Simulation summary

With r2SCAN meta-GGA, we obtain for the (210) face of CsRb2SiF7 (space group P4/mbm) (outermost layer Rb, subsurface CsF (out of CsSiF), F, 2 F, Si (out of CsSiF) and 2 F and, on the other side, outermost layer CsF (out of CsSiF), subsurface 2 F, Rb, F, Rb, Si (out of CsSiF), F and F) a γ_avg of 0.26 J/m², an offset of occupied surface levels above the VB edge of 0.27 eV and a mean direction-averaged surface stress (tensile positive) of 0.2 N/m.
Calculations on the (11-20) face of YMgPd (space group P-62m) (outermost layer a half-occupied layer of Mg, subsurface 2 Y and, on the other side, outermost layer a half-occupied layer of Mg, subsurface 2 Mg) with r2SCAN meta-GGA yield a γ_avg of 1.13 J/m² and a mean direction-averaged surface stress (tensile positive) of 1.3 N/m.
With r2SCAN meta-GGA, we obtain for the (20-1) face of Y2FeCoGe2C (space group Cm) (outermost layer Ge, subsurface Fe and, on the other side, outermost layer Ge, subsurface Co) a γ_avg of 1.56 J/m² and a mean direction-averaged surface stress (tensile positive) of 0.9 N/m.
Calculations on the (11-20) face of Te-I (outermost layer 2 Te, subsurface Te and, on the other side, outermost layer Te, subsurface 2 Te) with r2SCAN+rVV10 yield a γ_avg of 0.27 J/m² and a mean direction-averaged surface stress (tensile positive) of 0.2 N/m.
With r2SCAN meta-GGA, we obtain for the (0001) face of La2RhSi3 (space group P6/mmm) (outermost layer a half-occupied layer of La, subsurface RhSi3) a γ_avg of 1.55 J/m² and a mean direction-averaged surface stress (tensile positive) of 0.7 N/m.
With r2SCAN meta-GGA, we obtain for the (10-10) surface of Y6MnGe2S14 (space group P3) (ending in S over S and Y) a γ_avg of 0.68 J/m², an offset of occupied surface levels above the VB edge of 0.21 eV and a mean direction-averaged surface stress (tensile positive) of 1.3 N/m.
With r2SCAN meta-GGA, we obtain for the (110) face of NdNi4Si (space group Cmmm) (outermost layer NdNi, subsurface Ni and, on the other side, outermost layer Ni, subsurface NiSi) a γ_avg of 1.79 J/m² and a mean direction-averaged surface stress (tensile positive) of 2.1 N/m.
Calculations on the (010) face of Y4PdAu3 (space group Pmm2) (outermost layer Y2PdAu, subsurface Y2Au2 and, on the other side, outermost layer Y2Au2, subsurface Y2PdAu) with r2SCAN meta-GGA yield a γ_avg of 1.28 J/m² and a mean direction-averaged surface stress (tensile positive) of 0.7 N/m.
Calculations on the (110) face of Ti4N3 (space group Cmmm) (outermost layer N, subsurface 2 Ti and, on the other side, outermost layer 2 Ti, subsurface 2 N) with r2SCAN meta-GGA yield a γ_avg of 2.92 J/m² and a mean direction-averaged surface stress (tensile positive) of 0.7 N/m.
Calculations on the (110) face of UCu4Al8 (space group I4/mmm) (outermost layer 2 Cu, subsurface 2 Al and, on the other side, outermost layer 2 Al, subsurface 2 Al and UCu2) with r2SCAN meta-GGA yield a γ_avg of 1.51 J/m² and a mean direction-averaged surface stress (tensile positive) of 1.0 N/m.
With r2SCAN meta-GGA, we obtain for the (100) surface of VW2Al (space group Ama2) (ending in VWAl over W and, on the other side, ending in W over VWAl) a γ_avg of 3.12 J/m² and a mean direction-averaged surface stress (tensile positive) of 0.9 N/m.
With r2SCAN+U, we obtain for the (01-15) face of BaNi3V2O8(OH)2 (space group R-3m) (outermost layer a half-occupied layer of Ni, subsurface 2 O and OH and, on the other side, outermost layer a half-occupied layer of Ni, subsurface 2 O and O) a γ_avg of 0.77 J/m², an energy separation of unfilled surface states below the conduction-band bottom of 0.68 eV and a mean direction-averaged surface stress (tensile positive) of 0.3 N/m.
Calculations on the (21-2) face of Nb3S5 (space group P1) (outermost layer 2 Nb (out of 5 Nb), subsurface 5 S and, on the other side, outermost layer 3 Nb (out of 5 Nb), subsurface NbS5) with r2SCAN meta-GGA yield a γ_avg of 1.33 J/m² and a mean direction-averaged surface stress (tensile positive) of 0.9 N/m.
Calculations on the (21-30) face of SrBPO5 (space group P3_121) (outermost layer O (out of BO2), subsurface O (out of BO3), SrPO2 (out of Sr2BP2O2), O, SrP (out of SrPO), BO (out of BO2), O, 2 O (out of 3 O), O, BO3, SrBPO2 (out of Sr2BP2O2), O, SrP (out of SrPO) and BO2 and, on the other side, outermost layer O (out of SrPO), subsurface O, SrP (out of Sr2BP2O2), O (out of 3 O), O (out of BO2), O (out of SrPO), O, SrBP (out of Sr2BP2O2), BO2 (out of BO3), O, 3 O, O, BO (out of BO2) and SrPO) with r2SCAN meta-GGA yield a γ_avg of 0.80 J/m², an offset of occupied surface levels above the VB edge of 0.41 eV, an energy separation of unfilled surface states below the conduction-band bottom of 0.71 eV and a mean direction-averaged surface stress (tensile positive) of 1.2 N/m.
Calculations on the (110) face of Ag2MgGaF7 (space group Imma) (outermost layer a half-occupied layer of F, subsurface F and F) with r2SCAN meta-GGA yield a γ_avg of 0.65 J/m², an offset of occupied surface levels above the VB edge of 0.42 eV and a mean direction-averaged surface stress (tensile positive) of 1.0 N/m.
Calculations on the (101) face of Zr9S2 (space group I4_1/amd) (outermost layer ZrS (out of ZrS2), subsurface 2 Zr and, on the other side, outermost layer S (out of ZrS2), subsurface Zr, Zr, 3 Zr, Zr, 2 Zr, Zr2S2, Zr, 6 Zr, Zr, Zr2S2, 2 Zr, Zr, 3 Zr, Zr, Zr, ZrS2 and 2 Zr) with r2SCAN meta-GGA yield a γ_avg of 1.68 J/m² and a mean direction-averaged surface stress (tensile positive) of 1.9 N/m.